Compound  Space group  Case  Method  Remark  Defect formation energy [eV]
Y₄SiSe₃  I4/mmm, no. 139  neutral silicon vacancy (VSi), 32-atom cell, chemical potentials of the pure elements  HSE06  doubtful: it includes the strain energy of another functional's geometry  2.8
Ga₂Al₄AsSb₅  C2, no. 5  neutral antimony-on-aluminum antisite defect (SbAl) (next to 4 Sb), 36-atom cell, chemical potentials of the pure elements  PBEsol  -  1.7
Mg2Pt5Cu  I4/mmm  neutral Cu-on-Mg antisite, 32-atom cell, from the pure elements  PBEsol  -  1.8
Y₄AuGaO  P2₁/m, no. 11  neutral gold-on-gallium antisite defect (AuGa), 28-atom cell, chemical potentials of the pure elements  r2SCAN+SOC  doubtful: it includes the strain energy of another functional's geometry  -0.5
InGaAl₂N₄  P3m1, no. 156  neutral indium vacancy (VIn) (site 2 of 2), 48-atom cell, chemical potentials of the pure elements  HSE06  doubtful: it includes the strain energy of another functional's geometry  5.8
Li₂LaYTe₄  P2/m, no. 10  neutral yttrium-on-lithium antisite defect (YLi) (site 1 of 2), 32-atom cell, chemical potentials of the pure elements  PBEsol  -  -0.7
TaNbMo₅P₇  P3m1, no. 156  neutral interstitial hydrogen atom (Hᵢ), 42-atom cell, chemical potentials of the pure elements  HSE06  doubtful: it includes the strain energy of another functional's geometry  0.0
Cu6InGa  P-6m2  neutral In-on-Cu antisite (site 1 of 2), 24-atom cell, from the pure elements  r2SCAN+SOC  doubtful: it includes the strain energy of another functional's geometry  0.9
ScAlGe  P4/nmm  neutral Sc interstitial, 24-atom cell, from the pure elements  PBEsol  -  4.2
Hf₂ZrNbS₈  Pm, no. 6  neutral sulfur vacancy (VS) (site 5 of 8), 24-atom cell, chemical potentials of the pure elements  PET-OMAD-S (machine-learned potential)  doubtful: it includes the strain energy of another functional's geometry  3.2
Ge₃Si₆C  Imm2, no. 44  neutral silicon vacancy (VSi) (site 4 of 6), 50-atom cell, chemical potentials of the pure elements  PET-OMAD-S (machine-learned potential)  -  1.8
La₃ZnO₆  Cmc2₁, no. 36  neutral lanthanum vacancy (VLa) (site 1 of 2), 40-atom cell, chemical potentials of the pure elements  SevenNet-0 (machine-learned potential)  -  12.4
ordered GaTe₀.₅S₀.₅  -  neutral sulfur vacancy (VS) in a sheet, 48-atom cell, chemical potentials of the pure elements  PBEsol  -  3.3
Ba₂AgCuTe₂F₂  P4̄m2, no. 115  neutral fluorine vacancy (VF) (site 2 of 2), 32-atom cell, chemical potentials of the pure elements  PBEsol  -  6.1
YZrMo₄  F4̄3m, no. 216  neutral yttrium vacancy (VY), 24-atom cell, chemical potentials of the pure elements  rMS-RPBEl  -  4.9
barium manganese niobate  P3̄m1, no. 164  neutral oxygen vacancy (VO) (next to 1 Mn and 1 Nb), 30-atom cell, chemical potentials of the pure elements  r²SCAN  -  6.1